## Zn2GaTe2Cl3 (C2)
r2SCAN+rVV10 results
density: 4.16 g/cm³
energy above the lowest-energy combination of other phases: 33 meV per atom
E_coh per atom: 2.88 eV/atom

## ordered W0.5Mo0.5N2 (P-6m2, #187)
r²SCAN results
density: 9.77 g/cm³
energy above the lowest-energy combination of other phases: 73 meV per atom

## lanthanum copper palladium oxide (La2CuPdO2) (R3m, #160)
GGA-PBE results
density: 6.93 g/cm³
energy above the lowest-energy combination of other phases: 135 meV per atom
E_coh per atom: 5.66 eV/atom
electronic density of states at the Fermi level N(EF): 0.18 per eV per atom

## Th3Si3BH2 (P-62m)
r²SCAN results
density: 7.80 g/cm³
energy above the lowest-energy combination of other phases: 115 meV per atom
E_coh per atom: 5.32 eV/atom
electronic density of states at the Fermi level N(EF): 0.34 per eV per atom